Simulation summary

| formula | system | functional | remark | mean q_Bader of H2O at the surface (cation coordination number 0) [e] |
|---|---|---|---|---|
| a free-standing (010) film of 6 cation layers cut from polar orthorhombic (Pca21) HfO2 | polar axis c, with 4 H2O taken up on each face per 26 Å² cell | r2SCAN+rVV10 | not checked against measurements | 0.00 |